compound, case, functional, remark, "r(N–Si) for the bond formed, product structure [Å]"
non-crystalline Si3N4 with 4.3 surface NH2 and 4.3 surface NH per square nanometer, "reaction CHO2* + H* → HCOOH at a full inhibitor layer of HCOOH (bound by HCOOH + NH2* → CHO2* + NH3; 4.3 per nm²), 1.16 nm² cell", r²SCAN+rVV10, its edge-sharing tetrahedra may be unusually reactive; one patch of a glass that a learned potential made; the slab has a lower form, 2.03